DFT results

Task: estimate the r2SCANh result for monoclinic GaTi2SbO8 (P21/c).
Answer: formation energy -2.6 eV per atom

Task: estimate the r²SCAN result for orthorhombic WCo4Pd5 (Cmmm).
Answer: formation energy 0.1 eV per atom

Q: What does r²SCAN give for ZnBeWMoN4 (P3m1)?
A: The formation energy is -0.7 eV per atom.

Task: estimate the r²SCAN result for rhombohedral Ta5C3 (R-3m).
Answer: formation energy -0.7 eV per atom